At the HSE06 level, the (110) surface of LaAu2 (Imma) (3.9 Å film) shows a calculated band-gap energy of 0.00 eV.
According to revM11, a Na substitutional on Zr in monoclinic ZrGeO4 (No. 15) (substitution level 1/4) has a calculated widest band gap in the vicinity of the Fermi level of 2.976 eV, a calculated gap between the highest occupied and lowest unoccupied levels of 0.000 eV, a total magnetic moment per cell of 3 μ_B and a highest spin moment of any atom of 0.647 μ_B.
According to r2SCAN, a (11-20)-oriented trigonal PdAuSnSb surface (No. 156) (6.3-Å-thick slab) has a D(E) averaged from about 0.2 eV below to about 0.2 eV above EF of 0.609 states/eV per atom.
At the HSE06+D3(BJ) level, a Zn substitutional on Nb (site 1 of 3) in 4H-NbSe2 (No. 187) (25% Zn-doped) shows a D(E) averaged from about 0.4 eV below to about 0.4 eV above EF of 0.510 states/eV per atom.